potassium fluoride(110) surface in Pm-3m, 9.0 Å thick film
functional: hybrid DFT (HSE06)
electron affinity: 0.57 eV